Task: estimate the rev-vdW-DF2 result for AsH3 adsorbed on Ru(0001), with a quarter layer of O in hcp hollows (2×2) (coverage 0.99 per nm², reacted: split into As (on Ru) and 3 × H (on Ru), 3 As-H bonds opened) (remark: not checked against measurements; other products may be lower).
Answer: reactive adsorption energy from the gas (negative if exothermic) -2.96 eV

Q: What does PBEsol ΔSCF on r2SCAN+rVV10 geometries give for a C atom (in C4H10O3P; bonded to 2 H, C and P) of reacted BuPO3H2 (split into C4H10O3P (on Si) and H (on O)) on dried amorphous SiO2 surface with strained, exposed Si and a free OH density of 1.4 nm⁻² (adsorbed at an areal density of 0.69/nm²) (remark: its lab check passed, but had no case like this; one small patch, and a learned potential made the glass; the surface is metastable, as it has a lower form; other products may be lower)?
A: The core-level C 1s binding energy (from the vacuum level of the adsorbate-free surface, calibrated to one measured line) is 291.14 eV.

Task: estimate the DFT-r2SCAN result for a Ga atom (neighbours O at 1.85, 1.95, 1.97 and 2.01 Å; nearest metal Ga at 2.88 Å; 1.67 Å from the defect) with the most spin in its sphere at an O vacancy (charge +1; the missing O was bonded to 3 Ga; nearest metals Ga at 1.7 Å, Ga at 1.9 Å, Ga at 2.5 Å, Ga at 3.0 Å and Ga at 3.5 Å) in amorphous Ga2O3 (a-Ga2O3) (remark: not checked against measurements; a learned potential made the glass; this method's Ga and In couplings were 30 to 70% too small in two measured radicals; the isotropic part lacks core polarization; this form is never the stable one in HSE06).
Answer: isotropic ⁶⁹Ga hyperfine coupling 1386 MHz, principal ⁶⁹Ga hyperfine value (smallest in size) 1331 MHz, principal ⁶⁹Ga hyperfine value (middle in size) 1333 MHz and principal ⁶⁹Ga hyperfine value (largest in size) 1495 MHz

Task: estimate the B2GP-PLYP-D3(BJ)//ωB97X-D3(BJ) result for the gas-phase dissociative ionization e⁻ + V(NMe2) → V⁺ + NMe2 + 2 e⁻ (remark: not checked against measurements).
Answer: thermochemical threshold energy at 0 K 9.48 eV

Task: estimate the HSE06-D3(BJ)//r2SCAN+rVV10 result for the reaction Zr(CH3)2* + F* + CH4(g) → Zr(CH3)3* + HF(g) at a top Zr atom (originally bonded to 6 F) on amorphous ZrF4 (1.39 nm² cell) (remark: not checked against measurements; one site of one small amorphous model).
Answer: reaction energy of the ligand's uptake 2.82 eV

Q: What does DFT-r2SCAN give for the Zn_Co defect in CoSi2 (No. 225) (remark: not checked against measurements)?
A: The formation energy relative to that of Zn's most stable site (extreme Co-rich limit, where a native defect costs no energy) is 0.35 eV, the formation energy relative to that of Zn's most stable site (extreme Si-rich limit, where a native defect costs no energy) is 0.00 eV and the formation energy relative to that of Zn's most stable site (chemical potentials midway between their two extremes) is 0.00 eV.

Task: estimate the ωB97M-V//ωB97X-D3(BJ) result for gaseous CuCl(OH) (name: chloro(hydroxo)copper) (remark: not checked against measurements; the double hybrid and the other functionals disagree).
Answer: vertical electron affinity 3.24 eV, adiabatic electron affinity 3.33 eV and anion vertical detachment energy 3.53 eV

Q: What does DFT-HSE06 give for Ga,Sc-codoped t-ZrO2 (P42/nmc) with 3.12% Ga and 3.12% Sc on the cation sublattice and 1.56% of O sites vacant for charge compensation (0 GPa, Zr30GaScO63 quasirandom supercell, single configuration) (remark: not checked against measurements)?
A: The calculated band gap (counting any defect levels) is 5.66 eV.